Calculated properties

LiAg2 (Fd-3m) by DFT (PBE) -> a 7.806 Å, mass per unit volume 6.218 g/cm^3, average nearest-neighbor distance 2.919 Å, shortest Li nearest-neighbour distance 3.236 Å, first-shell Li bond distance (max.) 3.380 Å
TiZr<sub>2</sub>Pb<sub>3</sub>O<sub>9</sub> (Pm), +1% equibiaxial strain in (001) by DFT (PBEsol) -> a 4.260 Å, b-axis length 4.092 Å, c-axis length 12.04 Å, mass per unit volume 7.879 g/cm^3, average nearest-neighbor distance 2.049 Å, shortest O nearest-neighbour distance 1.762 Å
Sn<sub>4</sub>CuAg<sub>11</sub> (Fmm2), +3% equibiaxial strain in (010) by r2SCAN meta-GGA -> a 9.837 Å, b-axis length 11.57 Å, c-axis length 10.71 Å, mass per unit volume 9.394 g/cm^3, average nearest-neighbor distance 2.870 Å, shortest Ag nearest-neighbour distance 2.832 Å
Mn5FeSn2 (Amm2) by DFT (PBEsol) -> a 4.220 Å, b-axis length 5.369 Å, c-axis length 9.288 Å, mass per unit volume 8.963 g/cm^3, average nearest-neighbor distance 2.482 Å, shortest Sn nearest-neighbour distance 2.685 Å